First-principles data

* YScSe3 (C2, #5): r2SCAN+rVV10 hole mass (at 4° from the normal to the ab plane) 0.25 m_e, hole mass (along b) 0.78 m_e, hole mass (at 4° from a) 0.81 m_e
* matlockite-type BaBrF (P4/nmm, #129): r2SCAN+rVV10 hole mass (in the ab plane) 2.3 m_e, hole mass (along c) 6.0 m_e
* C10H15NO2 (P-1): r2SCAN+rVV10 hole mass (at 25° from [1−10]) 3.8 m_e, hole mass (at 12° from [110]) 6.7 m_e, hole mass (normal to the ab plane) 40 m_e
* Y4Te3S4 (C2/m, #12): r2SCAN+rVV10 hole mass (at 11° from [10−1]) 0.47 m_e, hole mass (at 11° from [101]) 0.73 m_e, hole mass (along b) 2.2 m_e
* ZnSiTeO6 (P-31c, #163): DFT-r2SCAN hole mass (in the ab plane) 14 m_e, hole mass (along c) 2.0 m_e
* C8H20N14Ni (P-1, #2): r2SCAN+rVV10 hole mass (along [111]) 1.9 m_e, hole mass (at 12° from [10−1]) 22 m_e
* Ba4Ga4SnSe12 (P-421c, #114): r2SCAN+rVV10 hole mass (in the ab plane) 4.8 m_e, hole mass (along c) 3.1 m_e
* Cs3Pr2SmTe6 (C2/m, #12): r2SCAN+rVV10 hole mass (along a) 0.42 m_e, hole mass (along b) 0.42 m_e, hole mass (normal to the ab plane) 2.5 m_e